Q: What does PBEsol give for trigonal SnCd6AlZr10 [P-31m, #162]?
A: The mean atomic volume is 21.0 A^3/atom.

Q: What does PBEsol give for ilmenite MnCoO3 (biaxially strained by +1.6% in the (0001) plane, cell otherwise fixed) (remark: not the ground state; doubtful)?
A: The ΔE vs. the undeformed cell is 5.842 meV per atom.

Q: What does BKS (force field) give for orthorhombic tridymite (SiO2) [C2221, #20] ((100) biaxial strain, ε = +2%)?
A: The ΔE vs. the undeformed cell is 3.253 meV per atom and the average in-plane stress (σxx + σyy)/2 (tensile > 0) is 1.779 GPa.

Q: What does PBE give for tetragonal GaLaBaO4 [I4mm, #107] (uniaxial strain ε = +1.5% along [001]) (remark: doubtful)?
A: The mean nearest-neighbour (NN) spacing is 2.173 Å and the maximum first-shell O–neighbour separation r_max is 2.490 Å.

Q: What does PET-OMat-S (machine-learned potential) give for thortveitite-type Mg2As2O7 [C2/m, #12] (uniaxial strain ε = -1% along [100])?
A: The ΔE vs. the undeformed cell is 0.362 meV per atom and the uniaxial stress (+ tensile, − compressive) is -0.928 GPa.

Q: What does PBEsol give for BaSrZr2O6 [Amm2] (remark: doubtful)?
A: The hole effective mass (harmonic mean over directions) is 1.310 m₀.

Q: What does RPBE give for orthorhombic Si2CN4 [Aea2, #41] (remark: doubtful: it includes the strain energy of another functional's geometry)?
A: The formation energy from the elements is -0.59 eV per atom.

Q: What does r2SCAN give for rhombohedral Ga3InO6 [R-3, #148] (ordered R-3 structure with 50% unlike-atom pairs)?
A: The calculated E_gap is 2.82 eV.
Experiment gives (In0.25Ga0.75)2O3 (alloy) a band gap of 4.55 eV (PLD film).

Task: estimate the PET-OMAD-S (machine-learned potential) result for rhombohedral B2NP [R3m, #160].
Answer: frequency of the lowest Γ-point optical mode (negative values denote imaginary frequencies) 288.5 cm-1

Q: What does SevenNet-0 (machine-learned potential) give for Y2LuScO6 [P3m1] (-0.75% biaxial strain in the (0001) plane)?
A: The ΔE vs. the undeformed cell is 1.230 meV per atom and the average in-plane stress (σxx + σyy)/2 (tensile > 0) is -2.064 GPa.

Task: estimate the PBEsol result for Mn3FeNi12 [P4/mmm].
Answer: net spin moment 1.13 μB per atom

Task: estimate the r2SCAN result for monoclinic AlGa3PAs3 [Cm, #8] ((010) biaxial strain, ε = +2.4%).
Answer: mean atomic volume 22.9 A^3/atom